{"formula": "Ir(acac)3–purge–SiH2Cl2–purge sequence for thermal ALD of IrSi on the Si-terminated IrSi(011) substrate (lattice constants b < a < c)", "case": "doses: 10 Pa for 2 s then 100 Pa for 10 s, with 5 s purges, acac: acetylacetonate", "xc": "a mean-field microkinetic model on rev-vdW-DF2 (worse than guessing on published processes)", "remark": "this model missed its lab check; growth from the precursor alone may be false; the model has no sink for the precursor's carbon, so any that stays limits growth; some by-products' volatility is assumed; by-products leave only because the model's crowding weakens their binding; unlimited, CVD-like growth from an endless supply of gas, with solid C favoured", "net Ir loading per cycle at T = 300 °C [atoms/nm²]": 4.0, "net Si loading per cycle at T = 300 °C [atoms/nm²]": 4.3}
{"formula": "three-step thermal Ir ALD on Ir(111) (cyclopentadienyliridium dicarbonyl, then O2, then NH3)", "case": "doses: 10 Pa for 2 s then 100 Pa for 10 s then 100 Pa for 10 s, with 5 s purges", "xc": "a mean-field microkinetic model on r²SCAN+rVV10//rev-vdW-DF2 (worse than guessing on published processes)", "remark": "this model missed its lab check; the precursor already loosens a ligand as it lands; the model has no sink for the precursor's carbon, so any that stays limits growth; self-limited growth", "net Ir loading per cycle at T = 300 °C [atoms/nm²]": 3.0, "net Ir loading per cycle at T = 400 °C [atoms/nm²]": 4.4}